Computed values

With BLYP, we obtain for rhombohedral SnSi₄ [R-3m, No. 166] a calculated minimum direct band gap of 0.292 eV.
With DFT-LDA, we obtain for a sheet of SnGeSe4 an ionization energy of 5.85 eV.
With SevenNet-l3i5+D3(BJ) (machine-learned potential), we obtain for monoclinic Y₆TaNbO₁₄ [C2/m, No. 12] ((010)-plane biaxial strain: -0.75%) an E_strained − E_unstrained of 1.505 meV atom⁻¹ and a mean in-plane stress σ_∥ (positive = tensile) of -2.425 GPa.
Calculations on trigonal MgZn₂O₃ [P3m1, No. 156] ((10-10)-plane biaxial strain: +0.75%) with DFT (PBEsol) yield an average electron effective mass of 0.22 mₑ.
Calculations on Al2SeS [Pmn21] (-1% uniaxial strain along [001]) with DFT (PBE) yield a softest optical mode frequency at q = 0 (negative if unstable) of 62.26 cm⁻¹ and an average electronic part of the relative permittivity of 6.221.
With DFT (PBE), we obtain for TiNb2CN2 [I4mm] (+2.25% shear strain between [001] and [100]) a calculated bandgap energy of 0.00 eV.
Calculations on tetragonal Ru₂MoSi₆ [I4/mmm, No. 139] with DFT (r2SCAN) yield a volume per atom of 13.1 Å^3/atom.
Calculations on 2H-GaSb (input geometry: Cmc2_1, No. 36) with DFT (PBE) yield a volume per atom of 30.0 Å^3/atom.
Calculations on hexagonal ScRe₆Sn₆ [P6/mmm, No. 191] with DFT (r2SCAN) yield an average DOS within approximately ±0.4 eV of the Fermi level of 0.813 states/eV per atom.
With GFN1-xTB (tight binding), we obtain for Sn4Ge7Si [P3m1] (-1.6% biaxial strain in the (0001) plane) a volume per atom of 26.2 Å^3/atom.
With DFT (PBE), we obtain for cubic AgAu₂Sn [F-43m, No. 216] a lattice parameter along the a axis of 6.818 angstrom, a volumetric mass density of 13.01 g/cm3 and a mean distance to the closest neighbouring atom of 2.952 angstrom.
With Stillinger-Weber (force field), we obtain for monoclinic Cd₄ZnSeS₄ [Cm, No. 8] (uniaxial strain ε = +1.2% along [010]) a volume per atom of 24.4 Å^3/atom.